First-principles data

harmonic transition-state theory on rev-vdW-DF2 run on the reaction Ru(cyclo[C(CHCH3)CHCHCHCH])(EtCp)* → Ru(EtCp)* + cyclo[C(CHCH3)CHCHCHCH]* on Ru(0001) (remark: this method missed its lab check on barriers) finished: log₁₀ of the forward rate constant kf (s⁻¹) at 200 °C = 12.1, log₁₀ of the forward rate constant kf (s⁻¹) at 300 °C = 12.3, log₁₀ of the forward rate constant kf (s⁻¹) at 400 °C = 12.5, log10 of the reverse rate constant in s⁻¹ at 300 °C, per site at unit coverages = 4.0
harmonic transition-state theory on rev-vdW-DF2 run on reaction of adsorbed MoF6 with adsorbed BH2 to form adsorbed MoF5 and BH2F on Mo(110) (remark: this method missed its lab check on barriers; an adsorbed state has a lower form, perhaps behind a barrier; the path may rise further; a lower minimum lies just before the saddle; only an estimate, as no saddle converged; further bonds break past the saddle) finished: common logarithm of the rate constant of the forward reaction in s⁻¹ per site, at 200 °C and unit coverages = 10.8, common logarithm of the rate constant of the forward reaction in s⁻¹ per site, at 300 °C and unit coverages = 11.2, common logarithm of the rate constant of the forward reaction in s⁻¹ per site, at 400 °C and unit coverages = 11.4